Calculated properties

Within RPBE + harmonic transition-state theory on rescaled r2SCAN geometries and vibrations, chlorine hopping between interstitial positions in IrO$_{2}$ (space group P4$_{2}$/mnm) (kick-out configuration with Cl in place of O at the energy minimum, transport along the fastest axis [001]) (remark: not checked against measurements; one saddle of the network is mostly a move of host atoms, with an assumed prefactor; an unconverged hop may be higher; a lower path may have been missed; most of the impurity would be trapped at vacancies, so a measured diffusivity would be lower; reaching this path from the most stable site may cost more) is found to have a base-10 logarithm of the diffusivity D (m²/s) at 100 °C of -17.0, a base-10 logarithm of the diffusivity D (m²/s) at 400 °C of -12.8, a base-10 logarithm of the diffusivity D (m²/s) at 800 °C of -10.8, an Arrhenius activation energy E$_{a}$ of diffusion at 400 °C of 0.69 eV and a log₁₀ of the diffusivity prefactor in m²/s at 400 °C of -7.6.
A defect pair of a copper-on-zinc substitution and a nitrogen-on-oxygen substitution in wurtzite ZnO (charge state -1, total spin 1/2, approximate point group C3v) was studied in HSE, where its total spin population on the Cu atoms equals 0.70 electrons, its total spin population on the N atoms equals 0.18 electrons, its total spin population on the O atoms equals 0.09 electrons and its total spin population on the Zn atoms equals 0.03 electrons.
Within r2SCAN+rVV10, Rh(111) + 8.0 S/nm² (adsorbed on the bare surface) (0.75 nm² supercell) (remark: r2SCAN+rVV10's magnetism here may be an artefact) is found to have a mean net atomic charge (Bader) before modification, surface Rh that gains 1 added S neighbors of -0.05 e, a Q$_{Bader}$ (mean, after modification) of surface Rh bonded to 1 added S of 0.09 e, a starting mean length of the surviving Rh–Rh back bonds at surface Rh to which 1 added S will be bonded of 2.668 Å and a mean bond distance from surface Rh carrying 1 added S to its back-bonded Rh neighbors, intact bonds, after modification of 2.673 Å.
The reaction N-H* + TiBr4 → N-TiBr3* + HBr (first ligand exchange) on β-Si$_{3}$N$_{4}$(0001) surface with 6.0 NH$_{2}$/nm² and 6.0 NH/nm² (cell area 1.50 nm²) was studied in transition-state theory on rev-vdW-DF2//r2SCAN+rVV10 (remark: r2SCAN+rVV10 missed its lab check on barriers; a lower path may exist), where its decimal log of the rate constant in s⁻¹ for passing the barrier from an intermediate at 300 °C equals 5.6 and its decimal log of the rate constant in s⁻¹ for passing the barrier from an intermediate at 400 °C equals 6.6.
Within r2SCAN+rVV10, the band of the antisymmetric deformation of CH3 bonded to Si (4 modes per cell) at the reacting site after the step O-H* + SiMe3(OMe) → O-SiMe2(OMe)* + CH4 on SiO$_{2}$(101) (α-cristobalite, 4.9 single silanols/nm²) (1.6 nm² surface cell) (remark: such values missed their lab check in r2SCAN+rVV10; the product may have lower forms) is found to have an intensity-weighted band center in the harmonic approximation of 1444 cm^-1 and a harmonic frequency with H replaced by D of 1041 cm^-1.
Within PBE0-D3(BJ)//ωB97X-D3(BJ), the oxidative addition of CH$_{3}$CH$_{2}$I to Rh(C$_{2}$H$_{4}$)$_{2}$(acac) in the gas phase, giving Rh(C$_{2}$H$_{4}$)$_{2}$(C$_{2}$H$_{5}$)(acac)I (acac: acetylacetonate) (remark: the same calculation in ωB97M-V missed its lab check on transition metals' reaction enthalpies) is found to have a reaction enthalpy ΔH$_{r}$ (298 K) of -2.6 kJ/mol.
Within HSE, O-vacancy defect near the interface of an amorphous Al$_{2}$O$_{3}$ film on amorphous SiO$_{2}$ (0.9 Å into the amorphous SiO2 from interface 1, total charge 0, reaction: Si-Si + a free H atom → Si• + H-Si, or a bridge of H) (remark: one path at one site in one model; the reactants have a lower arrangement; not checked against measurements) is found to have a forward barrier height of 0.10 eV and an energy of reaction (final minus initial state) of -0.26 eV.
one Nb atom on free-standing monolayer 1T-TiS2 with one S vacancy in the upper face was studied in HSE06+rVV10 on r2SCAN+rVV10 geometries (remark: the same calculation in r2SCAN+rVV10 missed its lab check; a lower state that displaces an atom of the sheet isn't counted; a site away from the opening is lower), where its E$_{b}$ at the lowest-energy site, relative to the free atom (positive = bound) equals 5.38 eV and its energy at the most stable site relative to an adatom on the pristine sheet equals 0.03 eV.
An O atom (bonded to 3 In and 1 Ga; 2.55 Å from the defect) at interstitial H (charge -1; as H on metal; nearest metals Ga at 1.6 Å, Ga at 2.9 Å, In at 2.9 Å, In at 3.0 Å and Ga at 3.2 Å) in amorphous In-Ga oxide (In:Ga = 3:1) was studied in r²SCAN (remark: such values missed their lab check; a learned potential made the glass; usually not the lowest form at this charge), where its C_Q (e²qQ/h) of ¹⁷O equals 1.48 MHz and its quadrupole asymmetry parameter η equals 0.65.
Within HSE06 on r2SCAN geometries, a Ga atom (with a share of the trapped electrons; neighbours O at 1.92, 1.94, 2.04 and 2.21 Å; nearest metal Ga at 2.64 Å; 1.66 Å from the defect) at an O vacancy (charge 0; the missing O was bonded to 1 In and 3 Ga; nearest metals Ga at 1.6 Å, Ga at 1.7 Å, Ga at 2.3 Å, In at 2.7 Å and Ga at 3.2 Å) in amorphous In-Ga oxide (In:Ga = 1:2) (remark: such values missed their lab check; a learned potential made the glass) is found to have a ⁷¹Ga quadrupole coupling C_Q (eQV_zz/h) of -17.6 MHz and a quadrupole asymmetry parameter η of 0.75.
Within r²SCAN, an O atom (bonded to 2 In and 1 Ga; 3.80 Å from the defect) at an O vacancy with one H 4.0 Å away (charge -1; as H on metal; the missing O was bonded to 2 In and 2 Zn; the metals nearest to the vacant site are In at 1.3 Å, In at 1.7 Å, In at 2.8 Å, Zn at 3.8 Å and Ga at 3.8 Å) in amorphous indium gallium zinc oxide with an atomic ratio of In:Ga:Zn = 3:1:2 (remark: such values missed their lab check; a learned potential made the glass; metals trap two of the electrons, and in HSE06 such forms are almost never as stable as charge +1) is found to have a C_Q (e²qQ/h) of ¹⁷O of 4.77 MHz and a quadrupole asymmetry parameter η of 0.41.
zinc substituting for aluminum near the interface of amorphous Al$_{2}$O$_{3}$ on amorphous In$_{3}$GaZn$_{2}$O$_{8}$ (within a-Al$_{2}$O$_{3}$, 1.2 Å beyond interface 2, first shell of 4 O) was studied in HISS (remark: one site in one model; a metastable level in HSE06; the same calculation in HSE06 missed its lab check), where its ε(0/-1) − E$_{VBM}$, a-In$_{3}$GaZn$_{2}$O$_{8}$ equals 1.11 eV.
Fe on Ti's site in anatase TiO2 (space group I41/amd) (net spin 5 μB at charge -1 and 4 μB at charge -2) was studied in HSE (remark: the host also self-traps holes; such values missed their lab check), where its FWHM at 0 K of the luminescence from hole capture by a centre of charge -2 equals 0.57 eV.
A freestanding 1.16-nm-thick (0001)-oriented thin film of Ti (space group P6$_{3}$/mmc) (5-monolayer film, J ∥ [11$\bar{2}$0], 300 K) was studied in r²SCAN (remark: not checked against measurements; magnetic here, unlike the bulk, perhaps spuriously; functionals differ widely on its moments), where its G$_{ball}$/W (ΔE$_{F}$ = -0.2 eV) equals 7.17 G₀/nm, its G$_{ball}$/W (ΔE$_{F}$ = -0.1 eV) equals 7.27 G₀/nm, its G$_{ball}$/W (ΔE$_{F}$ = +0.1 eV) equals 8.69 G₀/nm and its G$_{ball}$/W (ΔE$_{F}$ = +0.2 eV) equals 11.6 G₀/nm.
A surface Co atom (bonded to 9 Co, and to 2 C and Co of the adsorbate; 0.3 Å above the adsorbate-free surface's top heavy atom) beside the adsorbed product of the step CCTBA → CO* + C11H10Co2O5* (CCTBA dissociates at its Co-C bond) on pristine cobalt (0001) substrate (surface concentration Γ = 1.19 nm⁻²) was studied in RPBE ΔSCF on r2SCAN+rVV10 geometries (remark: its lab check passed, but had no case like this; the product may have lower forms; about the mean of a spin-split line), where its Co 2p3/2 CLS relative to the substrate component equals -0.35 eV.
Within ωB97M-V//ωB97X-D3(BJ), the reactant complex of the gas-phase abstraction MoBr4 + SiCl3 → MoBr3 + SiBrCl3 (quartet) (remark: not checked against measurements) is found to have a relative enthalpy at 298 K (vs. separated reactants) of -54.9 kJ/mol.
Within PBEsol ΔSCF on HSE06 geometries, a Ga atom (bonded to 3 N at 2.01 to 2.04 Å and 1 Si at 2.48 Å; 1.8 Å from the defect's centre; 0.5 Å into the GaN from the interface at the Ga face (0001) of GaN) at an O vacancy (charge 0; 0.7 Å into the amorphous SiO2 from the interface at the Ga face (0001) of GaN) in a stack of SiO$_{2}$ on the polar planes of GaN (remark: atoms' shifts narrowly missed their lab check; one small model of the interface) is found to have a Ga 2p BE shift vs. the same atom without the defect of -0.80 eV, an initial-state contribution to the Ga 2p core-level shift relative to the same atom without the defect of -0.50 eV and a final-state relaxation contribution to the Ga 2p BE shift vs. the same atom with no defect of -0.30 eV.
Within r2SCAN+rVV10//rev-vdW-DF2, the surface reaction Si$_{3}$H$_{8}$(ads) → SiH$_{3}$SiHSiH$_{3}$(ads) + H(ads) on Co/Si-terminated CoSi(100) initially covered with CO at 3.4 per nm² (supercell area of 1.17 nm²) (remark: not checked against measurements; it may split as it lands; an adsorbate has partly split; the slab's lower magnetic state isn't used) is found to have a ΔE of reaction with adsorbates at infinite separation of -1.11 eV.
Within HSE, a defect pair of a titanium-on-hafnium substitution and an oxygen monovacancy in HfO$_{2}$ (space group Pca2$_{1}$) (charge +1, spin 1/2, on the O site with 4 Hf at a mean 2.18 Å, about C1 symmetry, nucleus: O with 1 Ti at 1.91 Å and 2 Hf at 2.12 to 2.13 Å, 1.91 Å from the atom with the most spin) (remark: the electron may be partly the host's own) is found to have an oxygen-17 hyperfine interaction tensor eigenvalue closest to zero of 2.89 MHz, an intermediate-magnitude principal value of the ¹⁷O hyperfine tensor of 4.72 MHz, a principal component of A(¹⁷O) with the largest absolute value of 5.99 MHz and an A$_{iso}$^core(¹⁷O) of -1.38 MHz.
Within ωB97M-V/C-PCM//B3LYP-D4, Hf-O bond breaking by H$_{3}$PO$_{4}$(aq) in HfO$_{2}$ modeled as a Hf(OH)$_{3}$-OHf(OH)$_{3}$ cluster (2 additional explicit H₂O, etchant at 1 mol L⁻¹, path starting with binding of the new group at the metal center) (remark: this method missed its lab check; the change with temperature is unreliable; the metal has fewer neighbors than in many solids, so may react far more easily than its film; the metal may hold too few waters; ωB97M-V's barriers on metals are below measured ones; forms with a further bridge, which can be much lower, were left out) is found to have a log10 of the reaction rate per bond in 1/s from the Eyring equation at 80 °C with 1 M etchant of 4.6 and a log10 of the reaction rate per bond in 1/s from the Eyring equation at 160 °C with 1 M etchant of 6.3.
A nitrogen-on-oxygen substitution in bixbyite In$_{2}$O$_{3}$ (charge +2, spin 1/2, about C1 symmetry, nucleus: N with 1 O at 1.39 Å and 3 In at 2.29 to 2.32 Å, part of the defect and with the most spin) was studied in DD-PBE0 on HSE06 geometries, where its a$_{iso}$(¹⁴N) equals 25.5 MHz, its ¹⁴N anisotropic hyperfine constant b (A∥ = a + 2b) equals 33.4 MHz, its e²Qq/h (¹⁴N) equals -6.54 MHz and its N↑ − N↓ in the atom's Voronoi cell equals 0.642 electrons.
Within r2SCAN ΔSCF on r2SCAN+rVV10 geometries, a Cl atom (in Cl3Nb; bonded to Nb; Cl-Nb 2.31 Å) of reacted NbCl5 (split into Cl3Nb (on Al and Ru) and 2 × Cl (on Al and Ru)) on bare RuAl(110) (coverage 1.00 per nm²) (remark: not checked against measurements; other products may be lower) is found to have a ΔE$_{B}$(Cl 2p3/2) + Φ(adsorbate-free surface), relative to the average over 5 Cl bonded to Nb in gaseous NbCl$_{5}$ of -2.80 eV, an initial-state part of the Cl 2p3/2 shift (relative to Cl bonded to Nb in gaseous NbCl5, a mean over 5 such atoms, after adding the adsorbate-free surface's work function) of -0.87 eV and a final-state (screening) part of the Cl 2p3/2 shift (relative to Cl bonded to Nb in gaseous NbCl5, a mean over 5 such atoms, after adding the adsorbate-free surface's work function) of -1.93 eV.
An O atom (bonded to 4 In at 2.10 to 2.17 Å) in amorphous indium gallium zinc oxide with an atomic ratio of In:Ga:Zn = 4:1:1 (non-defective cell, melt-quench realization 5) was studied in r2SCAN with semicore states (remark: such values missed their lab check; a learned potential made the glass), where its C_Q (e²qQ/h) of ¹⁷O equals 1.50 MHz.
the aqueous protolytic equilibrium [Y(C$_{5}$H$_{7}$O$_{2}$)(H$_{2}$O)$_{6}$]²⁺ ⇄ [Y(C$_{5}$H$_{7}$O$_{2}$)(OH)(H$_{2}$O)$_{5}$]⁺ + H⁺ (ligand, in any protonation state: acetylacetonate) was studied in LC-ωPBE-D3(BJ)/SMD//B3LYP-D4 with no outer waters and a literature proton hydration energy (remark: the same calculation in ωB97M-V/SMD missed its lab check; the method's mean absolute error on like measurements is 4.1 log units), where its pKa (25 °C) equals 11.7.